Calculated properties

lanthanum osmium iodide (La<sub>2</sub>Os<sub>2</sub>I) in No. 194, element: Os
functional: PBEsol, harmonic
1D u<sub>rms</sub> (Os, 298 K, PBEsol): 0.118 Å